Calculated properties

* excess carbon atom in a-Ti35Al15N50, in one cell, at the most stable site, with nearby atoms Ti 2.04, Al 2.07, Ti 2.13, Ti 2.14, Ti 2.24, Ti 2.25 Å away, without zero-point energy: DFT-r2SCAN (remark: not checked against measurements; a most stable site has a host atom moved to another place, and a lower one may have been missed; a learned potential made the glass) ΔE_sol per atom at the most stable site, referenced to diamond -0.69 eV
* excess chlorine atom in a-Al60Ti40, mean over cells, without zero-point energy: RPBE on rescaled r2SCAN geometries (remark: not checked against measurements; a site's energy may be too low, if the glass itself settled; a most stable site has a host atom moved to another place, and a lower one may have been missed; the glass itself settled at a site, which makes this unsure; a learned potential made the glass) solution energy per atom at the most stable site relative to Cl2 gas -0.23 eV